- TiTaGe2 in P4mm: PET-MAD-S 1.6 (machine-learned potential) formation energy per atom -0.32 eV per atom
- InSb-I: PET-OMAD-S (machine-learned potential) formation energy per atom -0.08 eV per atom; vs lab value: formation enthalpy = -30.5 kJ/mol (cubic, 298 K)
- TiNb in Pm-3m: MACE-MPA-0 (machine-learned potential) formation energy per atom 0.08 eV per atom
- ZrScN2 in Pmmn, 2 + 2 superlattice: PET-OMat-S (machine-learned potential) formation energy per atom -1.93 eV per atom